With HSE06+SOC, we obtain for conduction electrons in BaGeTeO6 in P-6c2, hexagonal a Seebeck coefficient S at T = 600 K and doping concentration 1e+18 cm⁻³ of -494 μV/K, a Seebeck coefficient S at T = 600 K and doping concentration 1e+19 cm⁻³ of -299 μV/K and a Seebeck coefficient S at T = 600 K and doping concentration 1e+20 cm⁻³ of -128 μV/K.
Calculations on holes in the valence band of Li2PdF6 in P42/mnm, tetragonal with r2SCAN+SOC (remark: The holes are so heavy that they may hop rather than move in bands, which the calculation assumes) yield a Seebeck coefficient S at T = 600 K and doping concentration 1e+18 cm⁻³ of 834 μV/K, a Seebeck coefficient S at T = 600 K and doping concentration 1e+19 cm⁻³ of 636 μV/K, a Seebeck coefficient S at T = 600 K and doping concentration 1e+20 cm⁻³ of 437 μV/K and a Seebeck coefficient S at T = 600 K and doping concentration 1e+21 cm⁻³ of 237 μV/K.
Calculations on conduction electrons in ordered Ba0.75Ca0.25O in Amm2, orthorhombic with r2SCAN+SOC yield a Seebeck coefficient S at T = 600 K and doping concentration 1e+18 cm⁻³ of -581 μV/K, a Seebeck coefficient S at T = 600 K and doping concentration 1e+19 cm⁻³ of -385 μV/K, a Seebeck coefficient S at T = 600 K and doping concentration 1e+20 cm⁻³ of -205 μV/K and a Seebeck coefficient S at T = 600 K and doping concentration 1e+21 cm⁻³ of -91 μV/K.
With r2SCAN+SOC, we obtain for electrons in Ag2PdSnF8 in P-1 (remark: The undoped crystal's own electrons and holes change the coefficient by 10 μV/K or more up to 10¹⁸ per cm³ at 900 K, and the second set's often at heavier doping and lower temperature too. Those values hang on the gap, and on giving electrons and holes the same relaxation time. r2SCAN usually makes a gap too narrow. HSE06 gives these bands a gap of 2.94 eV) a Seebeck coefficient S at T = 600 K and doping concentration 1e+18 cm⁻³ of -770 μV/K, a Seebeck coefficient S at T = 600 K and doping concentration 1e+19 cm⁻³ of -572 μV/K, a Seebeck coefficient S at T = 600 K and doping concentration 1e+20 cm⁻³ of -373 μV/K and a Seebeck coefficient S at T = 600 K and doping concentration 1e+21 cm⁻³ of -172 μV/K.
Calculations on holes in WMo2S6 in P3m1 with HSE06+SOC yield a Seebeck coefficient S at T = 600 K and doping concentration 1e+18 cm⁻³ of 545 μV/K, a Seebeck coefficient S at T = 600 K and doping concentration 1e+19 cm⁻³ of 348 μV/K, a Seebeck coefficient S at T = 600 K and doping concentration 1e+20 cm⁻³ of 168 μV/K and a Seebeck coefficient S at T = 600 K and doping concentration 1e+21 cm⁻³ of 52 μV/K.
Calculations on holes in the valence band of tetragonal bismuth oxide bromide in P4/nmm, tetragonal with r2SCAN+SOC yield a Seebeck coefficient S at T = 600 K and doping concentration 1e+18 cm⁻³ of 777 μV/K, a Seebeck coefficient S at T = 600 K and doping concentration 1e+19 cm⁻³ of 579 μV/K, a Seebeck coefficient S at T = 600 K and doping concentration 1e+20 cm⁻³ of 382 μV/K and a Seebeck coefficient S at T = 600 K and doping concentration 1e+21 cm⁻³ of 196 μV/K.
Calculations on holes in the valence band of β-tellurium trioxide with r2SCAN+SOC yield a Seebeck coefficient S at T = 600 K and doping concentration 1e+18 cm⁻³ of 824 μV/K, a Seebeck coefficient S at T = 600 K and doping concentration 1e+19 cm⁻³ of 626 μV/K, a Seebeck coefficient S at T = 600 K and doping concentration 1e+20 cm⁻³ of 428 μV/K and a Seebeck coefficient S at T = 600 K and doping concentration 1e+21 cm⁻³ of 230 μV/K.
With HSE06+SOC, we obtain for electrons in HP2-SiS2 in P21/c a Seebeck coefficient S at T = 600 K and doping concentration 1e+18 cm⁻³ of -610 μV/K, a Seebeck coefficient S at T = 600 K and doping concentration 1e+19 cm⁻³ of -412 μV/K, a Seebeck coefficient S at T = 600 K and doping concentration 1e+20 cm⁻³ of -217 μV/K and a Seebeck coefficient S at T = 600 K and doping concentration 1e+21 cm⁻³ of -56 μV/K.